DFT results

Calculations on RbLiMgSe$_2$ (I$\bar{4}$m2) with LDA yield a formation energy from the elements of -1.3 eV atom⁻¹.

Calculations on LiIrTe$_2$ (P6$_3$/mmc) with HSE06 (remark: doubtful: it includes the strain energy of another functional's geometry) yield a formation energy from the elements of -0.6 eV atom⁻¹.

With PBEsol, we obtain for Ga$_6$PAs$_5$ (C222) a formation energy from the elements of -0.3 eV atom⁻¹.

With HSE06, we obtain for SnGeS4 (P21) a formation energy from the elements of -0.3 eV atom⁻¹.

With r²SCAN+D3(BJ)-ATM, we obtain for Sc$_5$TiW$_2$Zn$_4$ (I4mm) a formation energy from the elements of -0.1 eV atom⁻¹.

With vdW-DF2, we obtain for Sr$_2$NH (P$\bar{3}$m1) a formation energy from the elements of -1.0 eV atom⁻¹.

Calculations on TiTa$_2$V$_3$C$_3$ (P3m1) with r2SCAN yield a formation energy from the elements of -0.6 eV atom⁻¹.

With PET-MAD-S 1.6 (machine-learned potential), we obtain for Ag$_2$HgSnS$_3$Se (Cm) a formation energy from the elements of -0.3 eV atom⁻¹.

With PBEsol, we obtain for NbSi$_3$CGe$_3$ (Amm2) a formation energy from the elements of 0.2 eV atom⁻¹.

With r2SCAN, we obtain for MgCdSe2 (Cm) a formation energy from the elements of -1.1 eV atom⁻¹.

With PET-MAD-S 1.6 (machine-learned potential), we obtain for Y$_3$Hf$_2$ZrP$_6$ (C2/m) a formation energy from the elements of -1.6 eV atom⁻¹.

With PET-OMat-S (machine-learned potential), we obtain for ordered Hf$_{0.5}$Ti$_{1.5}$Zn (P4mm) a formation energy from the elements of -0.2 eV atom⁻¹.

With HSE06, we obtain for Zr$_2$Ti$_2$Pd$_3$PtSi$_4$ (Fmm2) a formation energy from the elements of -0.9 eV atom⁻¹.

Calculations on Ta$_3$TeS (Cmcm) with HSE06+D3(BJ) yield a formation energy from the elements of -0.6 eV atom⁻¹.

With LDA, we obtain for K$_2$AuCuTe$_2$ (P$\bar{6}$m2) (remark: doubtful: it includes the strain energy of another functional's geometry) a formation energy from the elements of -0.6 eV atom⁻¹.

Calculations on Zr4P2Se3S (Pm) with r²SCAN+D3(BJ) yield a formation energy from the elements of -1.6 eV atom⁻¹.

With r2SCAN, we obtain for half-Heusler TiIrAs a formation energy from the elements of -1.0 eV atom⁻¹.

With r2SCAN, we obtain for Ca4H6BrCl (C2/m) a formation energy from the elements of -1.2 eV atom⁻¹.

Calculations on NbAu$_2$ (I4/mmm) with WC yield a formation energy from the elements of -0.1 eV atom⁻¹.

With HSE06, we obtain for ordered Ge$_{2.5}$Si$_{1.5}$C (R3m) a formation energy from the elements of 0.5 eV atom⁻¹.

With PET-OMat-S (machine-learned potential), we obtain for Sc$_6$NiPd$_2$Zn$_3$ (Cmmm) a formation energy from the elements of -0.6 eV atom⁻¹.

With rVV10, we obtain for BiSbSSe$_2$ (Cm) a formation energy from the elements of -0.4 eV atom⁻¹.

With LAK, we obtain for Ru$_2$PtNi (Cmmm) a formation energy from the elements of 0.2 eV atom⁻¹.

With PET-OMAD-S (machine-learned potential), we obtain for YSc$_2$GaN$_4$ (Pmmm) a formation energy from the elements of -1.5 eV atom⁻¹.

Calculations on CaPtFeSi$_2$ (I$\bar{4}$m2) with optPBE-vdW yield a formation energy from the elements of -0.7 eV atom⁻¹.

With r²SCAN+D3(BJ)-ATM, we obtain for BaZrS$_3$ (R$\bar{3}$c) a formation energy from the elements of -2.2 eV atom⁻¹.

Calculations on ZrInAl$_2$ (I$\bar{4}$m2) with PBEsol yield a formation energy from the elements of -0.4 eV atom⁻¹.

With r2SCAN, we obtain for LiCdTeI (R3m) a formation energy from the elements of -1.0 eV atom⁻¹.

With revTPSS, we obtain for InGa$_2$NSb$_2$ (Cm) (remark: doubtful: it includes the strain energy of another functional's geometry) a formation energy from the elements of 0.1 eV atom⁻¹.

Calculations on CuMn2InS4 (I-42m) with MACE-MPA-0+D3(BJ) (machine-learned potential) yield a formation energy from the elements of -0.6 eV atom⁻¹.

Calculations on MnIrPtAl (F$\bar{4}$3m) with HSE06 yield a formation energy from the elements of -0.9 eV atom⁻¹.

Calculations on MgZn$_3$S$_3$Se (P3m1) with r2SCAN yield a formation energy from the elements of -1.1 eV atom⁻¹.